First-principles data

Task: estimate the MS2 result for TiTcNiAl in F4̄3m, No. 216.
Answer: density of states N(E) averaged over approximately E_F ± 0.2 eV 0.085 states/eV per atom

Q: What does GAM give for Pd₃Se₄ in C2/m, No. 12 (-1.5% [100] uniaxial strain, lateral dimensions fixed)?
A: The density of states N(E) averaged over approximately E_F ± 0.2 eV is 0.477 states/eV per atom.

Q: What does r2SCAN meta-GGA give for TaPd₃ in Pmmn, No. 59 (lattice fixed to that of TaNi₃)?
A: The density of states N(E) averaged over approximately E_F ± 0.2 eV is 0.394 states/eV per atom, the VRH shear modulus G is 187.2 GPa, the VRH-averaged elastic modulus E is 511.8 GPa, the Voigt-Reuss-Hill Poisson ratio ν_VRH is 0.367, the longitudinal sound velocity v_l (polycrystalline) is 7.171 km/s and the transverse wave speed c_T in a polycrystalline solid is 3.287 km/s.

Task: estimate the GGA-PBEsol result for Ti₃Ru₃GeSi₂ in P6̄2m, No. 189.
Answer: density of states N(E) averaged over approximately E_F ± 0.2 eV 0.583 states/eV per atom, VRH shear modulus G 90.12 GPa, VRH-averaged elastic modulus E 236.6 GPa, elastic modulus C11 346.6 GPa, elastic modulus C12 146.6 GPa and elastic modulus C13 168.2 GPa

Task: estimate the AM05 result for WRh₂Co in Cmcm, No. 63.
Answer: density of states N(E) averaged over approximately E_F ± 0.2 eV 0.873 states/eV per atom

Task: estimate the rVV10 result for Nb₃TeSe₅ in Cm, No. 8.
Answer: density of states N(E) averaged over approximately E_F ± 0.2 eV 0.428 states/eV per atom

Q: What does r2SCAN+rVV10 give for HgSnS in Cmcm, No. 63?
A: The density of states N(E) averaged over approximately E_F ± 0.2 eV is 0.082 states/eV per atom.

Task: estimate the GGA-PBEsol result for CaSn2Bi2 in R-3m (-1% biaxial strain in the (10-10) plane).
Answer: density of states N(E) averaged over approximately E_F ± 0.2 eV 0.093 states/eV per atom, strain energy E_s 1.217 meV/atom and ⟨σ_∥⟩ (tension positive) -0.631 GPa

Q: What does DFT-LDA give for NaTiS₂ (sodium titanium disulfide) in P3̄m1, No. 164 (at a pressure of 5 GPa)?
A: The density of states N(E) averaged over approximately E_F ± 0.2 eV is 0.562 states/eV per atom and the avg. Fermi velocity v_F is 3.354 10⁵ m/s.

Q: What does HLE17 give for SrAg₃Al₂ in P6/mmm, No. 191?
A: The density of states N(E) averaged over approximately E_F ± 0.2 eV is 0.501 states/eV per atom.

Task: estimate the r2SCAN+rVV10 result for ordered Ta₀.₇₅Nb₀.₂₅ in Cmcm, No. 63.
Answer: density of states N(E) averaged over approximately E_F ± 0.2 eV 1.249 states/eV per atom

Q: What does SCAN+rVV10 give for Nb₄Ir₃Rh in Pmmm, No. 47?
A: The density of states N(E) averaged over approximately E_F ± 0.2 eV is 0.792 states/eV per atom.

Task: estimate the rev-vdW-DF2 result for Ga5N4Sb in R3m (-0.5% biaxial strain in the (0001) plane).
Answer: density of states N(E) averaged over approximately E_F ± 0.2 eV 0.133 states/eV per atom, strain energy E_s 0.758 meV/atom and ⟨σ_∥⟩ (tension positive) -1.581 GPa

Q: What does revTPSS give for TaRhAu in I4mm, No. 107?
A: The density of states N(E) averaged over approximately E_F ± 0.2 eV is 0.593 states/eV per atom and the avg. Fermi velocity v_F is 3.521 10⁵ m/s.

Q: What does SG4 give for Sc₂NiGa in P4/mmm, No. 123?
A: The density of states N(E) averaged over approximately E_F ± 0.2 eV is 0.597 states/eV per atom and the avg. Fermi velocity v_F is 3.779 10⁵ m/s.

Q: What does rev-vdW-DF2 give for Pd₂Ni₃In₃ in P6̄2m, No. 189?
A: The density of states N(E) averaged over approximately E_F ± 0.2 eV is 0.481 states/eV per atom.